Simulation summary

Calculations on tetragonal Ca₂Ru₅Ga₉ in I4/mmm, #139 with r²SCAN yield a reflectivity (450 nm) of 45 %, a reflectivity (550 nm) of 53 %, a reflectivity (633 nm) of 51 % and a reflectivity (650 nm) of 51 %.
Calculations on Zr5In3Se in P63/mcm with r²SCAN yield a reflectivity (450 nm) of 46 %, a reflectivity (550 nm) of 48 %, a reflectivity (633 nm) of 50 % and a reflectivity (650 nm) of 51 %.
With r²SCAN, we obtain for orthorhombic PdTi₆N₄ in Cmcm, #63 a reflectivity (450 nm) of 50 %, a reflectivity (550 nm) of 53 %, a reflectivity (633 nm) of 57 % and a reflectivity (650 nm) of 57 %.
With r²SCAN, we obtain for orthorhombic TiPdPt₄ in Cmmm, #65 a reflectivity (450 nm) of 64 %, a reflectivity (550 nm) of 68 %, a reflectivity (633 nm) of 65 % and a reflectivity (650 nm) of 64 %.
Calculations on hexagonal Ti₅Ru in P6₃/mmc, #194 with r²SCAN yield a reflectivity (450 nm) of 51 %, a reflectivity (550 nm) of 52 %, a reflectivity (633 nm) of 56 % and a reflectivity (650 nm) of 57 %.
With r²SCAN, we obtain for tetragonal Ba₂Rh₃AgSn₄ in P4̄m2, #115 a reflectivity (450 nm) of 41 %, a reflectivity (550 nm) of 52 %, a reflectivity (633 nm) of 61 % and a reflectivity (650 nm) of 61 %.
With r²SCAN, we obtain for tetragonal Pd₆Pt₂Al in P4₂/mnm, #136 a reflectivity (450 nm) of 62 %, a reflectivity (550 nm) of 67 %, a reflectivity (633 nm) of 71 % and a reflectivity (650 nm) of 71 %.
Calculations on tetragonal YPt₂GaGe in P4/nmm, #129 with r²SCAN yield a reflectivity (450 nm) of 41 %, a reflectivity (550 nm) of 57 %, a reflectivity (633 nm) of 63 % and a reflectivity (650 nm) of 63 %.
Calculations on rhombohedral Hf₅S₈ in R3̄m, #166 with r²SCAN yield a reflectivity (450 nm) of 25 %, a reflectivity (550 nm) of 13 %, a reflectivity (633 nm) of 32 % and a reflectivity (650 nm) of 37 %.
With r²SCAN, we obtain for orthorhombic Y₂Ni₄Zn₅ in Fmmm, #69 a reflectivity (450 nm) of 54 %, a reflectivity (550 nm) of 50 %, a reflectivity (633 nm) of 55 % and a reflectivity (650 nm) of 56 %.
With r²SCAN, we obtain for tetragonal Y₂CuGa in P4/mmm, #123 a reflectivity (450 nm) of 49 %, a reflectivity (550 nm) of 50 %, a reflectivity (633 nm) of 55 % and a reflectivity (650 nm) of 56 %.
Calculations on tetragonal SmSbTe in P4/nmm, #129 with r2SCAN+rVV10 yield a reflectivity (450 nm) of 41 %, a reflectivity (550 nm) of 29 %, a reflectivity (633 nm) of 36 % and a reflectivity (650 nm) of 38 %.
With r²SCAN, we obtain for Ca2Pd3Sb4 in I4/mmm a reflectivity (450 nm) of 34 %, a reflectivity (550 nm) of 51 %, a reflectivity (633 nm) of 62 % and a reflectivity (650 nm) of 63 %.
Calculations on tetragonal Li₂LaTa₂O₇ in I4/mmm, #139 with r²SCAN yield a reflectivity (450 nm) of 7 %, a reflectivity (550 nm) of 7 %, a reflectivity (633 nm) of 13 % and a reflectivity (650 nm) of 19 %.
With r²SCAN, we obtain for tetragonal CaPd₂Ga₂ in P4/nmm, #129 a reflectivity (450 nm) of 59 %, a reflectivity (550 nm) of 73 %, a reflectivity (633 nm) of 76 % and a reflectivity (650 nm) of 75 %.
Calculations on tetragonal Y₂Zn₇In in P4̄m2, #115 with r²SCAN yield a reflectivity (450 nm) of 47 %, a reflectivity (550 nm) of 46 %, a reflectivity (633 nm) of 48 % and a reflectivity (650 nm) of 51 %.